First-principles data

HfO2 (Pca21), Sr on Hf's site next to Sr on Hf's site, charge 0, spin 1, about C1 symmetry, nucleus: Hf with 7 O at 2.02 to 2.27 Å, 4.01 Å from the atom with the most spin by r2SCAN on HSE06 geometries (remark: the electron may be partly the host's own; the isotropic part lacks core polarization) => isotropic component of the ¹⁷⁷Hf hyperfine tensor 11.7 MHz, axial part (A∥ − A_iso)/2 of the ¹⁷⁷Hf hyperfine tensor 3.09 MHz
ordered Hf0.5Zr0.5O2 (Pc), F-W pair (F_O–W_Hf), polar orthorhombic phase, Hf and Zr in alternate (001) planes, charge 0, spin 3/2, on the O site with 2 Hf and 1 Zr at a mean 2.11 Å, about C1 symmetry, nucleus: Hf with 7 O at 2.04 to 2.23 Å, 3.33 Å from the atom with the most spin by r2SCAN on HSE06 geometries (remark: hardly checked against measurements for such a metal; the isotropic part lacks core polarization) => isotropic component of the ¹⁷⁷Hf hyperfine tensor 5.20 MHz, axial part (A∥ − A_iso)/2 of the ¹⁷⁷Hf hyperfine tensor 0.21 MHz